DFT results

compound & symmetry & case & functional & remark & result & experiment \\
\hline
cubic nickel cobalt oxide (Ni$_3$CoO$_4$) & Pm$\bar{3}$m, no. 221 & - & r2SCAN+U & - & density 6.69 g/cm3; energy above the convex hull of competing phases 7 meV per atom & - \\
Na2UF6 & Fddd, No. 70 & - & r2SCAN+U & the magnetic order is undecided & largest atomic magnetic moment 1.66 Bohr magnetons; saturation magnetization 0.15 T; magnetic energy difference ΔE = E$_{other}$ − E$_{FM}$ (lowest-energy other order) 0.0 meV per magnetic atom & - \\
Cs2NaCoI6 & Fm-3m & - & r²SCAN & - & formation energy per atom -1.03 eV/atom & - \\
hexagonal La$_6$YPd$_3$ intermetallic & P6$_3$mc, no. 186 & - & GGA-PBE & - & volume 30.4 Å^3/atom & - \\
NbZn & P4/mmm & (101) surface & r²SCAN & - & vacuum work function 4.53 eV & - \\
rhombohedral mercury nickel oxide (HgNiO$_2$) & R$\bar{3}$m, no. 166 & - & r2SCAN+U & - & magnetization M 0.00 μB/atom & - \\
Na3Fe7O12 & C2/m & - & r2SCAN+U & the magnetic order is undecided & magnetization M 0.00 μB/atom & - \\
tetragonal tantalum cobalt germanide (Ta$_6$CoGe$_2$) & I422, no. 97 & - & GGA-PBE & - & density 14.37 g/cm3; energy above the convex hull of competing phases 21 meV per atom; cohesive energy per atom 7.14 eV/atom; density of states at the Fermi level 0.81 per eV per atom & - \\
SmAg2Sn2 & I4/mmm, No. 139 & - & r²SCAN & - & formation energy per atom -0.37 eV/atom & - \\
monoclinic yttrium indium chloride (YIn$_3$Cl$_6$) & P2$_1$, no. 4 & gap: G0W0, wavelength: 589, thickness: 500 & an independent-particle absorption spectrum (r2SCAN+rVV10, shifted to G0W0's gap) & - & calculated absorption onset relative to the band gap 0.02 eV; real refractive index (589 nm) 2.02; birefringence at 589 nm 0.081 & - \\
tetragonal ScTaPd$_2$Sn$_2$ intermetallic & I$\bar{4}$2d, no. 122 & - & r²SCAN & - & volume 20.5 Å^3/atom & - \\
Li2CO3 & Imm2 & - & r2SCAN+rVV10 & - & density 2.13 g/cm3; cohesive energy per atom 5.29 eV/atom & Li2CO3 (monoclinic, C2/c): density 2.11 g/cm³ (298 K) \\
CaAl2SiO6 & C2 & - & GGA-PBE & - & formation energy per atom -2.99 eV/atom & CaAl2SiO6 (Ca-Al pyroxene, C2/c): formation enthalpy -3279 kJ/mol, or -3.3989 eV/atom (298 K) \\
ThTaN3 & Pnma & - & HSE & - & calculated direct band gap 1.53 eV & - \\
cubic scandium osmium boride (Sc$_3$Os$_2$B) & Fd$\bar{3}$m, no. 227 & - & r²SCAN & - & density 8.72 g/cm3; energy above the convex hull of competing phases 363 meV per atom; cohesive energy per atom 5.94 eV/atom; density of states at the Fermi level 0.75 per eV per atom & - \\
rhombohedral thallium lanthanum bromide (Tl$_3$La$_2$Br$_{15}$) & R32, no. 155 & - & r²SCAN & - & formation energy per atom -1.23 eV/atom & - \\
triclinic lead gold fluoride (PbAuF$_8$) & P1, no. 1 & - & r²SCAN & - & formation energy per atom -1.51 eV/atom & - \\
CsNb3S6 & P-62m & - & r2SCAN+rVV10 & - & volume 25.9 Å^3/atom & - \\
Na2Au8Zn9 & R-3m & - & r²SCAN & - & density 11.34 g/cm3; energy above the convex hull of competing phases 27 meV per atom; cohesive energy per atom 2.48 eV/atom; density of states at the Fermi level 0.26 per eV per atom & - \\
tetragonal gadolinium zirconium nitride (GdZr$_4$N$_5$) & P4/nmm, no. 129 & - & r²SCAN & - & formation energy per atom -1.87 eV/atom & - \\
YSbO4 & P2/c & - & r²SCAN & - & magnetization M 0.00 μB/atom & - \\
trigonal potassium aluminum titanium oxide (KAlTiO$_4$) & P31c, no. 159 & - & HSE & - & formation energy per atom -2.94 eV/atom & - \\
orthorhombic iridium vanadium oxide (IrVO$_4$) & P2$_1$2$_1$2, no. 18 & - & HSE & - & calculated electronic band gap 0.99 eV & - \\
Tl3TaS4 & P-43m & - & HSE & - & calculated direct band gap 2.27 eV & Tl3TaS4 (I-43m): optical gap 2.6 eV (optical transmittance edge) \\